Relaxed structures from a DFT study of SiH2Cl2 adsorbed on Si-terminated PtSi(011) (axes b < a < c) precovered with 15.8 Si per nm²

They can include metastable forms and reference structures, such as a clean host or a free molecule. Learned potentials proposed many of the starting structures, and made any amorphous part.

A slab (Cl2H2Pt48Si74), relaxed in rev-vdW-DF2 with the first 48 atoms held:
126
Lattice="13.2958 0 0 -5.9615 11.8844 0 0 0 30" pbc="T T F"
Si 6.135 1.099 6
Si 12.101 1.52 6
Si 1.321 4.07 6
Si 7.286 4.491 6
Si -3.494 7.041 6
Si 2.472 7.462 6
Si 4.988 10.012 6
Si -2.342 10.433 6
Pt 3.877 0.831 6.859
Pt 8.06 2.352 6.859
Pt -0.938 3.802 6.859
Pt 3.245 5.323 6.859
Pt 7.544 6.773 6.859
Pt -1.569 8.294 6.859
Pt 2.729 9.744 6.859
Pt 6.912 11.265 6.859
Pt 10.164 0.376 7.21
Pt 1.167 1.826 7.21
Pt 5.35 3.347 7.21
Pt 9.648 4.797 7.21
Pt 0.535 6.318 7.21
Pt 4.834 7.768 7.21
Pt -4.279 9.289 7.21
Pt 0.019 10.739 7.21
Si 7.906 0.108 8.069
Si 10.422 2.658 8.069
Si 3.091 3.079 8.069
Si 5.607 5.629 8.069
Si -1.723 6.051 8.069
Si 0.793 8.601 8.069
Si 6.758 9.022 8.069
Si -4.021 11.572 8.069
Si 4.608 0.151 9.099
Si 7.124 2.701 9.099
Si -0.206 3.122 9.099
Si 2.31 5.672 9.099
Si 8.275 6.093 9.099
Si -2.505 8.643 9.099
Si 3.461 9.065 9.099
Si 5.977 11.615 9.099
Pt 0.567 0.984 9.958
Pt 4.866 2.433 9.958
Pt 9.049 3.955 9.958
Pt 0.051 5.405 9.958
Pt 4.234 6.926 9.958
Pt 8.533 8.376 9.958
Pt -0.58 9.897 9.958
Pt 3.719 11.347 9.958
Pt 6.953 0.45 10.277
Pt 11.158 1.958 10.277
Pt 2.111 3.393 10.283
Pt 6.35 4.928 10.3
Pt -2.694 6.369 10.293
Pt 1.512 7.901 10.316
Pt -3.316 10.869 10.3
Pt 5.829 9.365 10.38
Si 2.902 1.282 11.107
Si 8.896 1.697 11.113
Si -1.914 4.249 11.115
Si 4.076 4.643 11.058
Si -0.754 7.64 11.122
Si 1.767 10.205 11.108
Si 6.579 7.212 11.156
Si 7.731 10.633 11.26
Si -0.368 1.255 12.222
Si 0.741 4.67 12.208
Si 3.3 7.176 12.22
Si 9.261 7.603 12.196
Si -1.557 10.237 12.184
Si 4.436 10.53 12.209
Si 5.609 1.804 12.272
Si 8.051 4.273 12.269
Pt 10.631 0.915 12.953
Pt -3.89 9.857 13.026
Pt 0.432 11.508 13.015
Pt 1.548 2.568 13.079
Pt 10.072 5.517 13.128
Pt 0.98 6.903 13.073
Pt 5.222 8.43 13.2
Pt 3.586 0.472 13.262
Pt -1.177 3.437 13.297
Pt 3.157 4.933 13.266
Pt -1.683 8.031 13.33
Pt 2.486 9.344 13.268
Pt 8.054 2.01 13.354
Pt 7.327 6.421 13.368
Pt 6.764 10.978 13.656
Pt 5.993 3.795 13.772
Si 3.817 2.749 14.187
Si 9.905 3.268 14.239
Si -0.958 5.778 14.174
Si 4.996 6.107 14.238
Si 7.585 8.728 14.234
Si 0.205 9.331 14.161
Si 2.729 11.652 14.17
Si 1.328 0.472 14.394
Si 5.598 0.008 15.308
Si 11.207 0.272 15.38
Si -3.383 9.446 15.499
Si 1.038 2.746 15.617
Si 1.14 6.471 15.567
Si 4.412 8.419 15.59
Si 11.983 2.48 15.691
Si 10.162 5.522 15.692
Si 2.715 4.774 15.799
Si 8.065 6.576 15.797
Si 2.064 8.693 15.787
Si -2.691 11.646 15.758
Si 6.079 2.424 15.867
Si -1.446 8.273 15.936
Si 8.374 1.889 16.008
Si 6.134 10.014 16.04
Si 6.387 4.962 16.07
Si 3.163 11.564 16.498
Si 3.76 2.729 16.6
Si 0.197 9.917 16.62
Si -0.986 6.084 16.725
Si 4.486 6.278 16.651
Si 10.066 3.413 16.773
Si 8.045 8.736 16.759
Si 2.053 1.191 17.223
Cl 1.64 4.408 19.342
Cl 2.095 7.745 19.314
H -0.373 6.393 19.989
Si 1.079 6.19 20.206
H 1.464 6.151 21.636

A slab (Cl2H2Pt48Si74), relaxed in rev-vdW-DF2 with the first 48 atoms held:
126
Lattice="13.2958 0 0 -5.9615 11.8844 0 0 0 30" pbc="T T F"
Si 6.135 1.099 6
Si 12.101 1.52 6
Si 1.321 4.07 6
Si 7.286 4.491 6
Si -3.494 7.041 6
Si 2.472 7.462 6
Si 4.988 10.012 6
Si -2.342 10.433 6
Pt 3.877 0.831 6.859
Pt 8.06 2.352 6.859
Pt -0.938 3.802 6.859
Pt 3.245 5.323 6.859
Pt 7.544 6.773 6.859
Pt -1.569 8.294 6.859
Pt 2.729 9.744 6.859
Pt 6.912 11.265 6.859
Pt 10.164 0.376 7.21
Pt 1.167 1.826 7.21
Pt 5.35 3.347 7.21
Pt 9.648 4.797 7.21
Pt 0.535 6.318 7.21
Pt 4.834 7.768 7.21
Pt -4.279 9.289 7.21
Pt 0.019 10.739 7.21
Si 7.906 0.108 8.069
Si 10.422 2.658 8.069
Si 3.091 3.079 8.069
Si 5.607 5.629 8.069
Si -1.723 6.051 8.069
Si 0.793 8.601 8.069
Si 6.758 9.022 8.069
Si -4.021 11.572 8.069
Si 4.608 0.151 9.099
Si 7.124 2.701 9.099
Si -0.206 3.122 9.099
Si 2.31 5.672 9.099
Si 8.275 6.093 9.099
Si -2.505 8.643 9.099
Si 3.461 9.065 9.099
Si 5.977 11.615 9.099
Pt 0.567 0.984 9.958
Pt 4.866 2.433 9.958
Pt 9.049 3.955 9.958
Pt 0.051 5.405 9.958
Pt 4.234 6.926 9.958
Pt 8.533 8.376 9.958
Pt -0.58 9.897 9.958
Pt 3.719 11.347 9.958
Pt 6.952 0.45 10.28
Pt 11.158 1.958 10.277
Pt 2.111 3.391 10.283
Pt 6.35 4.929 10.304
Pt -2.694 6.369 10.292
Pt 1.511 7.903 10.317
Pt -3.316 10.868 10.3
Pt 5.83 9.365 10.378
Si 2.901 1.281 11.111
Si 8.895 1.698 11.116
Si -1.914 4.25 11.115
Si 4.075 4.643 11.053
Si -0.755 7.64 11.121
Si 1.767 10.206 11.112
Si 6.582 7.212 11.159
Si 7.733 10.633 11.259
Si -0.367 1.257 12.222
Si 0.741 4.672 12.208
Si 3.297 7.18 12.214
Si 9.264 7.607 12.199
Si -1.554 10.238 12.187
Si 4.435 10.534 12.207
Si 5.605 1.796 12.266
Si 8.059 4.277 12.268
Pt 10.63 0.918 12.954
Pt -3.885 9.861 13.031
Pt 0.433 11.509 13.024
Pt 1.548 2.57 13.081
Pt 10.073 5.519 13.13
Pt 0.981 6.906 13.075
Pt 5.225 8.431 13.186
Pt 3.589 0.474 13.267
Pt -1.176 3.439 13.296
Pt 3.154 4.936 13.258
Pt -1.68 8.029 13.328
Pt 2.49 9.346 13.272
Pt 8.053 2.015 13.359
Pt 7.331 6.428 13.377
Pt 6.764 10.978 13.649
Pt 5.981 3.802 13.723
Si 3.812 2.753 14.186
Si 9.908 3.273 14.24
Si -0.957 5.779 14.179
Si 4.988 6.12 14.224
Si 7.59 8.733 14.238
Si 0.209 9.328 14.167
Si 2.728 11.656 14.171
Si 1.33 0.47 14.394
Si 5.6 0.018 15.318
Si 11.206 0.278 15.381
Si -3.385 9.462 15.508
Si 1.048 2.741 15.624
Si 1.138 6.475 15.57
Si 4.41 8.427 15.575
Si 11.991 2.484 15.688
Si 10.176 5.527 15.698
Si 6.085 2.451 15.846
Si 2.719 4.782 15.788
Si 8.081 6.587 15.805
Si 2.063 8.694 15.799
Si -2.691 11.662 15.772
Si -1.45 8.278 15.933
Si 8.376 1.904 16
Si 6.395 4.975 16.027
Si 6.13 10.019 16.032
Si 3.159 11.577 16.498
Si 3.781 2.756 16.601
Si 4.495 6.286 16.642
Si 0.194 9.919 16.623
Si -0.979 6.097 16.743
Si 10.074 3.418 16.774
Si 8.042 8.747 16.767
Si 2.087 1.225 17.249
H 8.561 1.708 19.186
Cl 5.804 0.834 19.255
Cl 6.861 4.026 19.534
Si 7.323 2.056 19.924
H 7.435 1.89 21.392

A slab (Cl2H2Pt48Si74), relaxed in rev-vdW-DF2 with the first 48 atoms held:
126
Lattice="13.2958 0 0 -5.9615 11.8844 0 0 0 30" pbc="T T F"
Si 6.135 1.099 6
Si 12.101 1.52 6
Si 1.321 4.07 6
Si 7.286 4.491 6
Si -3.494 7.041 6
Si 2.472 7.462 6
Si 4.988 10.012 6
Si -2.342 10.433 6
Pt 3.877 0.831 6.859
Pt 8.06 2.352 6.859
Pt -0.938 3.802 6.859
Pt 3.245 5.323 6.859
Pt 7.544 6.773 6.859
Pt -1.569 8.294 6.859
Pt 2.729 9.744 6.859
Pt 6.912 11.265 6.859
Pt 10.164 0.376 7.21
Pt 1.167 1.826 7.21
Pt 5.35 3.347 7.21
Pt 9.648 4.797 7.21
Pt 0.535 6.318 7.21
Pt 4.834 7.768 7.21
Pt -4.279 9.289 7.21
Pt 0.019 10.739 7.21
Si 7.906 0.108 8.069
Si 10.422 2.658 8.069
Si 3.091 3.079 8.069
Si 5.607 5.629 8.069
Si -1.723 6.051 8.069
Si 0.793 8.601 8.069
Si 6.758 9.022 8.069
Si -4.021 11.572 8.069
Si 4.608 0.151 9.099
Si 7.124 2.701 9.099
Si -0.206 3.122 9.099
Si 2.31 5.672 9.099
Si 8.275 6.093 9.099
Si -2.505 8.643 9.099
Si 3.461 9.065 9.099
Si 5.977 11.615 9.099
Pt 0.567 0.984 9.958
Pt 4.866 2.433 9.958
Pt 9.049 3.955 9.958
Pt 0.051 5.405 9.958
Pt 4.234 6.926 9.958
Pt 8.533 8.376 9.958
Pt -0.58 9.897 9.958
Pt 3.719 11.347 9.958
Pt 6.952 0.451 10.277
Pt 11.157 1.958 10.278
Pt 2.111 3.392 10.282
Pt 6.351 4.929 10.301
Pt -2.695 6.368 10.29
Pt 1.512 7.901 10.316
Pt -3.316 10.869 10.302
Pt 5.83 9.365 10.378
Si 2.903 1.281 11.115
Si 8.895 1.698 11.114
Si -1.916 4.25 11.116
Si 4.077 4.642 11.055
Si -0.755 7.639 11.117
Si 1.767 10.206 11.11
Si 6.58 7.212 11.157
Si 7.732 10.633 11.261
Si -0.371 1.256 12.22
Si 0.74 4.673 12.207
Si 3.3 7.177 12.216
Si 9.261 7.606 12.198
Si -1.558 10.238 12.186
Si 4.438 10.533 12.208
Si 5.607 1.805 12.274
Si 8.048 4.275 12.27
Pt 10.629 0.917 12.956
Pt -3.886 9.86 13.034
Pt 0.43 11.508 13.018
Pt 1.546 2.568 13.07
Pt 10.069 5.516 13.128
Pt 0.983 6.906 13.076
Pt 5.226 8.429 13.19
Pt 3.587 0.475 13.277
Pt -1.179 3.44 13.297
Pt 3.154 4.934 13.26
Pt -1.683 8.024 13.323
Pt 2.494 9.344 13.268
Pt 8.049 2.011 13.355
Pt 7.328 6.424 13.373
Pt 6.762 10.979 13.653
Pt 5.988 3.798 13.773
Si 0.208 9.321 14.147
Si 3.811 2.754 14.192
Si 9.901 3.27 14.239
Si -0.961 5.779 14.179
Si 4.992 6.11 14.233
Si 7.587 8.732 14.238
Si 2.724 11.654 14.171
Si 1.325 0.474 14.395
Si 5.583 0.02 15.307
Si 11.198 0.273 15.383
Si -3.394 9.459 15.511
Si 1.028 2.754 15.602
Si 1.129 6.474 15.572
Si 4.408 8.427 15.575
Si 11.975 2.48 15.692
Si 10.166 5.525 15.696
Si 2.711 4.784 15.791
Si 8.068 6.582 15.8
Si 2.062 8.692 15.788
Si -2.704 11.658 15.779
Si 6.066 2.433 15.873
Si -1.459 8.276 15.924
Si 8.362 1.894 16.008
Si 6.129 10.018 16.035
Si 6.386 4.97 16.066
Si 3.153 11.57 16.501
Si 3.746 2.744 16.607
Si 4.482 6.289 16.645
Si 0.187 9.914 16.589
Si -0.99 6.1 16.744
Si 10.057 3.415 16.772
Si 8.035 8.74 16.767
Si 2.034 1.215 17.227
Cl 5.633 0.728 19.258
Cl -2.459 9.994 19.365
H 0.392 9.874 19.883
Si -0.733 10.799 20.152
H -0.963 11.048 21.595

A slab (Cl2H2Pt48Si74), relaxed in rev-vdW-DF2 with the first 48 atoms held:
126
Lattice="13.2958 0 0 -5.9615 11.8844 0 0 0 30" pbc="T T F"
Si 6.135 1.099 6
Si 12.101 1.52 6
Si 1.321 4.07 6
Si 7.286 4.491 6
Si -3.494 7.041 6
Si 2.472 7.462 6
Si 4.988 10.012 6
Si -2.342 10.433 6
Pt 3.877 0.831 6.859
Pt 8.06 2.352 6.859
Pt -0.938 3.802 6.859
Pt 3.245 5.323 6.859
Pt 7.544 6.773 6.859
Pt -1.569 8.294 6.859
Pt 2.729 9.744 6.859
Pt 6.912 11.265 6.859
Pt 10.164 0.376 7.21
Pt 1.167 1.826 7.21
Pt 5.35 3.347 7.21
Pt 9.648 4.797 7.21
Pt 0.535 6.318 7.21
Pt 4.834 7.768 7.21
Pt -4.279 9.289 7.21
Pt 0.019 10.739 7.21
Si 7.906 0.108 8.069
Si 10.422 2.658 8.069
Si 3.091 3.079 8.069
Si 5.607 5.629 8.069
Si -1.723 6.051 8.069
Si 0.793 8.601 8.069
Si 6.758 9.022 8.069
Si -4.021 11.572 8.069
Si 4.608 0.151 9.099
Si 7.124 2.701 9.099
Si -0.206 3.122 9.099
Si 2.31 5.672 9.099
Si 8.275 6.093 9.099
Si -2.505 8.643 9.099
Si 3.461 9.065 9.099
Si 5.977 11.615 9.099
Pt 0.567 0.984 9.958
Pt 4.866 2.433 9.958
Pt 9.049 3.955 9.958
Pt 0.051 5.405 9.958
Pt 4.234 6.926 9.958
Pt 8.533 8.376 9.958
Pt -0.58 9.897 9.958
Pt 3.719 11.347 9.958
Pt 6.953 0.45 10.278
Pt 11.158 1.958 10.277
Pt 2.111 3.392 10.282
Pt 6.35 4.928 10.299
Pt -2.693 6.37 10.292
Pt 1.511 7.902 10.316
Pt -3.316 10.868 10.3
Pt 5.829 9.365 10.377
Si 2.902 1.282 11.108
Si 8.896 1.697 11.113
Si -1.914 4.25 11.115
Si 4.076 4.642 11.057
Si -0.754 7.641 11.125
Si 1.767 10.205 11.112
Si 6.579 7.212 11.155
Si 7.732 10.633 11.259
Si -0.368 1.255 12.221
Si 0.741 4.669 12.207
Si 3.299 7.177 12.219
Si 9.263 7.604 12.196
Si -1.555 10.237 12.186
Si 4.434 10.531 12.209
Si 5.61 1.804 12.273
Si 8.05 4.273 12.269
Pt 10.631 0.915 12.954
Pt -3.887 9.857 13.026
Pt 0.431 11.508 13.02
Pt 1.55 2.568 13.076
Pt 10.073 5.517 13.125
Pt 0.98 6.902 13.072
Pt 5.224 8.431 13.193
Pt 3.586 0.472 13.264
Pt -1.177 3.436 13.295
Pt 3.159 4.933 13.264
Pt -1.68 8.031 13.335
Pt 2.487 9.343 13.273
Pt 8.053 2.01 13.354
Pt 7.328 6.422 13.366
Pt 6.764 10.977 13.652
Pt 5.993 3.796 13.774
Si 3.818 2.747 14.186
Si 9.905 3.269 14.238
Si -0.96 5.776 14.174
Si 4.998 6.109 14.234
Si 7.587 8.728 14.234
Si 0.207 9.331 14.169
Si 2.728 11.653 14.171
Si 1.327 0.471 14.392
Si 5.595 0.007 15.313
Si 11.204 0.271 15.381
Si -3.383 9.446 15.502
Si 1.037 2.742 15.612
Si 1.134 6.47 15.565
Si 4.408 8.423 15.581
Si 11.982 2.479 15.689
Si 10.161 5.523 15.687
Si 2.717 4.778 15.792
Si 8.063 6.576 15.796
Si 2.061 8.689 15.797
Si -2.696 11.648 15.763
Si 6.078 2.427 15.871
Si -1.447 8.27 15.942
Si 8.373 1.89 16.008
Si 6.132 10.014 16.035
Si 6.385 4.963 16.073
Si 3.16 11.566 16.499
Si 3.762 2.736 16.599
Si 4.488 6.286 16.643
Si 0.195 9.915 16.628
Si -0.99 6.078 16.731
Si 10.065 3.415 16.771
Si 8.042 8.736 16.759
Si 2.061 1.204 17.231
H 1.321 4.425 18.42
Cl 1.812 7.149 19.29
Si 1.816 5.115 19.638
Cl 3.743 4.488 20
H 0.997 4.85 20.843

A slab (Cl2H2Pt48Si74), relaxed in rev-vdW-DF2 with the first 48 atoms held:
126
Lattice="13.2958 0 0 -5.9615 11.8844 0 0 0 30" pbc="T T F"
Si 6.135 1.099 6
Si 12.101 1.52 6
Si 1.321 4.07 6
Si 7.286 4.491 6
Si -3.494 7.041 6
Si 2.472 7.462 6
Si 4.988 10.012 6
Si -2.342 10.433 6
Pt 3.877 0.831 6.859
Pt 8.06 2.352 6.859
Pt -0.938 3.802 6.859
Pt 3.245 5.323 6.859
Pt 7.544 6.773 6.859
Pt -1.569 8.294 6.859
Pt 2.729 9.744 6.859
Pt 6.912 11.265 6.859
Pt 10.164 0.376 7.21
Pt 1.167 1.826 7.21
Pt 5.35 3.347 7.21
Pt 9.648 4.797 7.21
Pt 0.535 6.318 7.21
Pt 4.834 7.768 7.21
Pt -4.279 9.289 7.21
Pt 0.019 10.739 7.21
Si 7.906 0.108 8.069
Si 10.422 2.658 8.069
Si 3.091 3.079 8.069
Si 5.607 5.629 8.069
Si -1.723 6.051 8.069
Si 0.793 8.601 8.069
Si 6.758 9.022 8.069
Si -4.021 11.572 8.069
Si 4.608 0.151 9.099
Si 7.124 2.701 9.099
Si -0.206 3.122 9.099
Si 2.31 5.672 9.099
Si 8.275 6.093 9.099
Si -2.505 8.643 9.099
Si 3.461 9.065 9.099
Si 5.977 11.615 9.099
Pt 0.567 0.984 9.958
Pt 4.866 2.433 9.958
Pt 9.049 3.955 9.958
Pt 0.051 5.405 9.958
Pt 4.234 6.926 9.958
Pt 8.533 8.376 9.958
Pt -0.58 9.897 9.958
Pt 3.719 11.347 9.958
Pt 6.952 0.451 10.278
Pt 11.157 1.958 10.278
Pt 2.111 3.392 10.282
Pt 6.351 4.929 10.3
Pt -2.695 6.369 10.291
Pt 1.511 7.901 10.316
Pt -3.316 10.868 10.301
Pt 5.83 9.365 10.379
Si 2.903 1.281 11.112
Si 8.895 1.698 11.114
Si -1.916 4.25 11.116
Si 4.077 4.642 11.055
Si -0.755 7.64 11.119
Si 1.766 10.206 11.109
Si 6.58 7.212 11.156
Si 7.733 10.633 11.261
Si -0.371 1.255 12.22
Si 0.74 4.672 12.207
Si 3.3 7.176 12.217
Si 9.261 7.605 12.198
Si -1.556 10.237 12.187
Si 4.438 10.532 12.208
Si 5.608 1.803 12.275
Si 8.049 4.274 12.27
Pt 10.629 0.917 12.954
Pt -3.887 9.859 13.034
Pt 0.43 11.507 13.022
Pt 1.547 2.567 13.072
Pt 10.07 5.516 13.128
Pt 0.981 6.906 13.075
Pt 5.225 8.429 13.194
Pt 3.587 0.473 13.272
Pt -1.178 3.439 13.296
Pt 3.155 4.934 13.259
Pt -1.683 8.026 13.326
Pt 2.493 9.344 13.264
Pt 8.05 2.011 13.355
Pt 7.327 6.422 13.371
Pt 6.762 10.978 13.654
Pt 5.989 3.796 13.775
Si 3.813 2.752 14.192
Si 9.903 3.27 14.239
Si -0.961 5.779 14.178
Si 4.993 6.108 14.234
Si 7.586 8.729 14.238
Si 0.21 9.322 14.155
Si 2.726 11.653 14.17
Si 1.327 0.472 14.391
Si 5.594 0.01 15.317
Si 11.201 0.272 15.382
Si -3.389 9.453 15.509
Si 1.027 2.762 15.597
Si 1.133 6.473 15.569
Si 4.411 8.424 15.58
Si 11.975 2.478 15.691
Si 10.167 5.523 15.696
Si 2.711 4.781 15.791
Si 8.068 6.578 15.798
Si 2.065 8.691 15.786
Si -2.696 11.652 15.77
Si 6.067 2.429 15.875
Si -1.451 8.274 15.931
Si 8.364 1.891 16.006
Si 6.131 10.017 16.038
Si 6.386 4.965 16.068
Si 3.156 11.567 16.499
Si 3.747 2.74 16.608
Si 4.484 6.285 16.646
Si 0.195 9.907 16.608
Si -0.986 6.093 16.742
Si 10.058 3.413 16.772
Si 8.039 8.737 16.764
Si 2.024 1.207 17.203
Cl 5.783 0.659 19.251
Cl -2.423 10.021 19.38
H 3.109 0.834 20.336
Si -1.749 11.731 20.31
H -1.25 11.357 21.653
